Computed values

Crystal & Symmetry & Case & Theory & Remark & Formation energy ΔE$_f$ with the Fermi level at the center of the bandgap [eV] \\
\hline
SnAg$_2$Se$_3$ & Imm2 & $\mathrm{Sr_{Ag}}$, at the defect's most favorable μ limit & r²SCAN+rVV10 with HSE06 band edges & - & 1.02 \\
AlV3O9 & C2/c & V vacancy, site 8f at 0.12 0.1 0.18, in the growth that favours it most & r²SCAN with HSE06 band edges & further charges may be stable & 5.14 \\
MgCsH$_3$ & R$\bar{3}$m & $\mathrm{v_{Mg}}$, 6c site at fractional coordinates (0, 0, 0.38), chemical potentials from the compound's predicted decomposition products & r²SCAN with HSE06 band edges & - & 2.08 \\
K$_4$B$_{10}$O$_{19}$H$_4$ & C2/c & $\mathrm{Ba_{K}}$, 8f position, fractional coordinates 0.06, 0.13, 0.43, synthesis conditions most favouring the defect & r²SCAN with HSE06 band edges & - & 0.67 \\